Q: What does r2SCAN with half a core hole give for an O atom (neighbours Zn at 1.90 Å (which has 5 O), Zn at 1.92 Å (4 O), In at 2.06 Å (5 O)) in amorphous mixed oxide of indium, gallium and zinc in the atomic proportions 2:1:2 (non-defective cell, melt-quench realization 4, spectrum broadened by 1 eV, photon energies calibrated using the experimental ZnO peak) (remark: such values missed their lab check; a learned potential made the glass)?
A: The onset energy of the oxygen K-edge NEXAFS spectrum at the 0.25 Mb level is 531.36 eV, the spectral centroid Ec of the oxygen K-edge absorption in the range 528 to 548 eV is 538.46 eV, the energy of the 1st of 2 peaks in the oxygen K-edge X-ray absorption spectrum is 537.2 eV and the position of the 2nd of 2 oxygen K-edge absorption peaks is 541.8 eV.

Task: estimate the rev-vdW-DF2 result for the reaction CCHCHC(C)C* → CCHCHCC* + C* on Ru(0001) (remark: not checked against measurements).
Answer: ΔE of reaction with adsorbates at infinite separation -0.21 eV

Task: estimate the r2SCAN meta-GGA result for diffusion of the Zr_Ag-V_Ag complex in fcc elemental silver (path: the lowest for long-range travel) (remark: a rival form or path lies close; the same calculation in PBEsol missed its lab check).
Answer: activation volume for migration (positive when the barrier increases with pressure) 0.5 Å³, rate of change of the diffusion barrier with equibiaxial tensile strain in the (111) plane, lowest value over orientations -29 meV/%, dE_m/dε for in-plane biaxial strain, (111) plane (ε > 0 in tension, max. over orientations) 22 meV/%, lower limit over orientations of the slope of hopping barrier versus tensile strain, uniaxial loading along [100] -56 meV/% and maximum strain derivative of the migration barrier over orientations, uniaxial stress along [100] (tensile strain positive) 27 meV/%

Q: What does ωB97M-V//ωB97X-D3(BJ) give for the exchange reaction IrH(CO)₄(g) + SiH₂Cl₂(g) → IrCl(CO)₄(g) + SiH₃Cl(g) (remark: not checked against measurements)?
A: The enthalpy of reaction at 298 K is 99.1 kJ/mol, the Gibbs free energy of reaction at 100 °C and 1 bar is 100.3 kJ/mol, the Gibbs free energy of reaction at 200 °C and 1 bar is 100.9 kJ/mol, the Gibbs free energy of reaction at 300 °C and 1 bar is 101.4 kJ/mol and the Gibbs free energy of reaction at 400 °C and 1 bar is 102.0 kJ/mol.

Q: What does DD-RSH-CAM give for Br at the Se position (Br_Se) in zinc-blende ZnSe (F-43m) (remark: this method missed its lab check)?
A: The highest stable charge state is 1 e and the lowest stable net charge is 0.00 e.

Task: estimate the r2SCAN+rVV10 result for the etch step *AlCl + *Cl → AlCl2(g) (the Al is an adatom, and takes Cl from the terrace) on Al(111) with 0.9×10¹⁴ Cl/cm² on its terrace (periodic surface cell, 1.10 nm² in area) (remark: the open-shell product is less sure).
Answer: ΔE_ZPE for the reaction to the separated products -0.02 eV

Task: estimate the DD-RSH-CAM result for C on As's site in alpha-As2Te3 (C2/m) (on the 4i site with 3 Te neighbours at a mean 2.67 Å) (remark: a lower state may be missing; this method missed its lab check).
Answer: highest stable charge state 1 e and lowest stable net charge 0.00 e

Task: estimate the B2GP-PLYP-D3(BJ)//ωB97X-D3(BJ) result for the dissociation of AlBr₃(C₂H₄) into AlBr₂(C₂H₄) and Br in the gas phase (remark: not checked against measurements).
Answer: D_0 3.69 eV

Task: estimate the optB88-vdW//rev-vdW-DF2 result for surface-bound SiBrCl₃ on silicon-terminated Mo₃Si(110) (remark: the same calculation in rev-vdW-DF2 missed its lab check; an adsorbed state has a lower form, perhaps behind a barrier).
Answer: binding energy to the surface (negative if bound) -0.60 eV and formation energy relative to HCl(g), SiH₄(g), HBr(g) and H₂(g) -3.81 eV

Q: What does binary-encounter-Bethe (BEB) theory on Hartree-Fock orbitals with an ωB97M-V threshold give for gaseous ZrS2 (name: zirconium disulfide) (remark: not checked against measurements; Hartree-Fock's electronic state may differ from DFT's)?
A: The total electron-impact ionization cross section at 10 eV is 0.551 Å², the total electron-impact ionization cross section at 12 eV is 2.50 Å², the total electron-impact ionization cross section at 15 eV is 5.39 Å², the total electron-impact ionization cross section at 20 eV is 8.74 Å², the total electron-impact ionization cross section at 30 eV is 12.2 Å² and the total electron-impact ionization cross section at 50 eV is 14.0 Å².

Q: What does r2SCAN+rVV10 give for a free-standing (001) film of 2 cation layers cut from tetragonal (P42/nmc) ZrO2 (indexed on a 3.6 × 3.6 × 5.2 Å cell, with 2 H2O taken up on each face per 26 Å² cell) (remark: not checked against measurements; the film left that phase as it relaxed, and what it became depends on the search)?
A: The effective co-ordination number of cation layer 1, counting inwards from each face and averaging the two is 7.4.

Q: What does transition-state theory on optB88-vdW//r2SCAN+rVV10 give for the reaction N-H* + Ru(EtCp)2 → N-Ru(EtCp)* + EtCpH (Ru(EtCp)2 = bis(ethylcyclopentadienyl)ruthenium) at a full inhibitor layer of dichlorodimethylsilane (bound by SiMe2Cl2 + H* → SiC2H6Cl* + HCl; 2.6 per nm²), less one molecule per cell, on amorphous Si₃N₄ with 4.3 NH₂ and 4.3 NH per 100 Å² of surface (surface cell area 1.16 nm², p = 10 Pa) (remark: not checked against measurements; its edge-sharing tetrahedra may be unusually reactive; one patch of a glass that a learned potential made; the slab has a lower form; with estimated vibrations)?
A: The log10 of the site-normalized net reaction rate in s⁻¹ at 150 °C, with competing channels neglected is -19.0, the log10 of the site-normalized net reaction rate in s⁻¹ at 250 °C, with competing channels neglected is -15.7 and the log10 of the site-normalized net reaction rate in s⁻¹ at 350 °C, with competing channels neglected is -13.4.

Q: What does PBE0-D3(BJ)//ωB97X-D3(BJ) give for the gas-phase ligand exchange Ir(Me-amd)(CO)2 + BH3 → IrH(CO)2 + BH2N(C(CH3)(NCH3))(CH3) (Me-amd: N,N'-dimethylacetamidinate) (remark: not checked against measurements)?
A: The enthalpy of the singlet transition state for step 1 of 2 relative to the separated reactants at 298 K is -108.8 kJ/mol.

Q: What does PBEsol on HSE06 geometries give for substitutional Cu (Cu_C) in diamond (carbon) (charge 0, spin 3/2, about Td symmetry, nucleus: C with 3 C at 1.50 Å and 1 Cu at 1.79 Å, 1.79 Å from the atom with the most spin, mean of 4 alike)?
A: The isotropic HFCC for ¹³C is 13.5 MHz, the b(¹³C) (where A∥ = a + 2b) is 13.7 MHz and the integrated spin magnetization in the atom's Voronoi volume is 0.338 electrons.

Q: What does r2SCAN with semicore states give for a Zn atom (bonded to 4 O at 1.90 to 2.14 Å) in amorphous mixed oxide of indium, gallium and zinc in the atomic proportions 1:2:1 (quenched structure 3, no defects) (remark: such values missed their lab check; a learned potential made the glass; the sign means little, as η is near 1)?
A: The ⁶⁷Zn NQCC (C_Q) is -25.9 MHz.

Q: What does GGA-PBEsol give for aluminum- and cerium-doped Pca2_1 HfO₂ with the two dopants on 6.25% and 3.12% of the cation sites respectively and 1.56% of the O sites vacant for charge compensation (zero stress, one Hf₂₉Al₂CeO₆₃ special quasirandom structure (SQS))?
A: The mean static relative permittivity at constant strain is 24.1, the low-frequency dielectric constant along [100], the long axis, at constant strain is 20.5, the static relative permittivity εr along the b axis at constant strain is 26.0 and the clamped static relative permittivity along the polar axis c is 25.7.

Task: estimate the rev-vdW-DF2//r2SCAN+rVV10 result for the reaction O(g) → O(surface) on 4H-SiC(0001), with one H on each top Si atom, after adsorbing 2.0 O per nm² (periodic surface cell, 0.98 nm² in area) (remark: r2SCAN+rVV10 missed its lab check on metals; a rebuilt layer, which a real surface needn't reach; on the hexagonally stacked one of this polytype's two terraces).
Answer: ΔEr averaged over coverage from 0 to this value -6.48 eV

Q: What does TASK on r2SCAN geometries give for the P42/mnm phase of SnO₂ in which bismuth substitutes for 2.08% of the tin atoms (5.7×10²⁰ dopants per cm³) (without spin-orbit coupling, periodic arrangement of neutral dopant atoms, undoped bulk r2SCAN cell dimensions) (remark: not checked against measurements)?
A: The calculated mean in-gap impurity-band position ⟨EIB⟩ − E_VBM (minority spin) is 2.16 eV, the calculated bottom of the in-gap minority-spin impurity band, measured from the valence band maximum is 1.97 eV, the calculated energy from the top of the valence band to the top of the minority-spin impurity band within the bandgap is 2.20 eV, the degree of filling of the minority-spin dopant band in the forbidden gap is 0.0 %, the Bi character of the minority-spin in-gap impurity band is 31 % and the weight on the first coordination shell of Bi of the minority-spin impurity band (IB) within the bandgap is 46 %.

Q: What does PBE0-D3(BJ)/SMD//B3LYP-D4 give for the aqueous Si(OH)₃-OSiH₃ + HF + H₃O⁺ reaction (Si–O cleavage, SiO₂ cluster model) (reactants plus 3 explicit H2O, preformed etchant complex conc. 1 M, associative mechanism) (remark: this method missed its lab check)?
A: The ΔG‡(25 °C, largest rise from reactants or any earlier minimum) is 65.8 kJ/mol and the log₁₀(k_TST/s⁻¹) per bond (25 °C, [preassociated etchant] = 1 M) is 1.3.

Task: estimate the ωB97M(2)//PBE0-D3(BJ) result for the gas-phase reaction SnCl4 + H2O → SnCl3(OH) + HCl (remark: not checked against measurements; the barrier from the reactants' complex may be much higher).
Answer: one-step enthalpic barrier at 298 K, measured from the isolated reactants 63.5 kJ/mol

Task: estimate the r2SCAN meta-GGA result for substitutional Ti (Ti_Ge) in α-germanium (minimum-energy configuration at every charge state).
Answer: acceptor level (0/-1) above Ev 0.36 eV, pressure derivative of the (0/-1) level position above the valence-band maximum 8 meV/GPa and shift per unit pressure of the (0/-1) trap depth measured from the conduction band edge, EC − ET 38 meV/GPa
Experimentally, Ge (Fd-3m) has a defect level above the valence band of 0.028 eV (for Ti, single acceptor 0/-, substitutional, corrected for Poole-Frenkel effect, DLTS).

Task: estimate the r2SCAN+rVV10 result for an O atom (bonded to 2 Si of the surface; one of 2 alike) of reacted O2 (split into 2 × O (on Si)) on clean NiSi(010) surface (indexed in Pnma with b as the shortest axis) (areal coverage of 0.89 per square nanometer) (remark: the thin slab distorts; the surface is metastable, as it has a lower form; other products may be lower).
Answer: d_min(O_ads–Si_surf) 1.70 Å, d_max(O–Si) to the surface 1.71 Å and vertical distance above the highest heavy atom of the adsorbate-free surface 1.1 Å

Q: What does DD-r2SCAN give for Sc at the Ga position neighboring a N-site vacancy (Sc_Ga–V_N) in wurtzite gallium(III) nitride (total spin moment of 1 μB in the +2 charge state and 0 μB in the +1 charge state) (remark: such values missed their lab check)?
A: The emission bandwidth at 0 K for electron capture by a center of charge +2 is 0.41 eV.

Task: estimate the PBE0-D3(BJ) result for the gas-phase reaction Al(CH3CH(CH2)CH3)2(iPr-amd) → AlH(CH3CH(CH2)CH3)(iPr-amd) + CH3C(CH2)CH3 (iPr-amd: N,N'-diisopropylacetamidinate).
Answer: imaginary frequency of the transition state (magnitude) 580 cm-1, dTS(C-H), breaking bond 1.654 Å, dTS(Al-C), breaking bond 2.224 Å and Al···H distance in the TS geometry (bond making) 1.677 Å

Q: What does r2SCAN meta-GGA give for an interstitial P atom (Pᵢ) in corundum (aluminum oxide) (remark: the spin is unsure; a lower state may be missing)?
A: The m_loc(P), q = +4, PAW-sphere projection is 0.34 μ_B.

Q: What does HSE06 + Boltzmann transport with a constant mean free path give for SrTl2 (P63/mmc) (r2SCAN structure) (remark: not checked against measurements)?
A: The transverse orbital magnetoresistance Δρ/ρ at Bλ = 100 T nm (averaged over three axes) is 4.5 %, the transverse orbital magnetoresistance Δρ/ρ at Bλ = 1000 T nm (averaged over three axes) is 130 %, the longitudinal orbital magnetoresistance Δρ/ρ at Bℓ = 100 T nm, averaged over three axes is 1.9 % and the longitudinal orbital magnetoresistance Δρ/ρ at Bℓ = 1000 T nm, averaged over three axes is 24 %.

Task: estimate the r2SCAN meta-GGA result for Cl at the Si position (Cl_Si) in pentatungsten trisilicide (I4/mcm) (Si-8h site).
Answer: defect relaxation volume (192-site supercell) 5.4 Å³, nearest defect atom–W distance 2.36 Å, off-centre displacement of the Cl defect atom from its site 0.62 Å and Bader charge of the Cl defect atom -0.83 e

Task: estimate the r2SCAN-D4//PBE0-D3(BJ) result for the gas-phase reaction Al(N(CH3)2)2Cp → Al(CH3NCH2)Cp + HN(CH3)2 (remark: not checked against measurements).
Answer: reaction enthalpy at 298 K 241.3 kJ/mol

Task: estimate the r2SCAN+rVV10 result for polar orthorhombic (Pca21) HfO₂ with Si on 3.12% of the cation sites and Ti on 3.12% of the cation sites (no applied stress, random alloy modelled by one Hf₃₀SiTiO₆₄ SQS, single-domain, axis convention: 1 the longest axis, 3 parallel to P on the fluorite-referenced branch) (remark: not checked against measurements).
Answer: d33 -2.5 pm/V, d31 -7.7 pm/V, d32 -2.0 pm/V, d15 -8.3 pm/V, d24 8.5 pm/V and film piezoelectric modulus d33,f under substrate clamping, along c -4.67 pm/V

Task: estimate the r2SCAN molecular dynamics result for the recoil ejection of Cu from the surface of initially bare Cu(111), then modified (added F: 1.5 per nm²) (kick along the outward normal to the Cu atom, which has 9 Cu-Cu and 1 Cu-F bonds to the surface and lies 1.40 Å below the highest atom, 0.66 nm² cell at 0 K, one trajectory after a recoil of 5.706 eV) (remark: may be off, as the trajectory didn't conserve energy well).
Answer: normal kinetic energy of the Cu atom at 13.99 fs 5.15 eV, normal kinetic energy of the Cu atom at 25.69 fs 4.37 eV, normal kinetic energy of the Cu atom at 40.74 fs 3.66 eV, normal kinetic energy of the Cu atom at 57.29 fs 2.86 eV, normal kinetic energy of the Cu atom at 76.2 fs 2.06 eV and normal kinetic energy of the Cu atom at 95.81 fs 1.45 eV

Q: What does r2SCAN meta-GGA give for an In atom (bonded to 5 O; 3.05 Å from the defect) at an O vacancy (charge 0; the missing O was bonded to 3 Ga; nearest metals Ga at 1.5 Å, Ga at 1.7 Å, Ga at 2.5 Å, In at 3.0 Å and Ga at 3.3 Å) in non-crystalline In-Ga oxide of metal composition In:Ga = 1:1 (remark: such values missed their lab check, which had only other elements; a learned potential made the glass)?
A: The C_Q(¹¹⁵In) is 266 MHz and the asymmetry parameter η of the electric field gradient tensor is 0.47.

Task: estimate the r2SCAN meta-GGA result for the Σ41 (910)[001] symmetric tilt grain boundary in bcc Ta (remark: a lower structure may exist).
Answer: minimum Ta-Ta distance 2.65 Å